Simulation summary

cobalt digermanide (CoGe$_{2}$) in Cmce, orthorhombic, (311)-oriented surface, NM calculation
functional: r2SCAN
specific surface energy: 1.22 J/m2

dolomite-type barium titanium borate
functional: r2SCANh
remark: without LO-TO splitting
highest Γ-point phonon frequency: 1250 cm⁻¹